{"formula": "Zn3Hg2MgTe6", "sg": "P3m1", "xc": "DFT (PBEsol)", "remark": "without LO-TO splitting", "top zone-centre optical mode [1/cm]": 273}
{"formula": "NiTe", "sg": "R-3m", "case": "uniaxially strained by +2% along [1-100], zero transverse strain", "xc": "rVV10", "remark": "without LO-TO splitting", "top zone-centre optical mode [1/cm]": 227}
{"formula": "RhScLi2O4", "sg": "P2/m", "xc": "DFT (PBEsol)", "remark": "without LO-TO splitting", "top zone-centre optical mode [1/cm]": 560}
{"formula": "Sn2ZrS4Se2", "sg": "Cm", "case": "under biaxial strain of +0.75% in the (010) plane", "xc": "rVV10", "remark": "without LO-TO splitting", "top zone-centre optical mode [1/cm]": 307}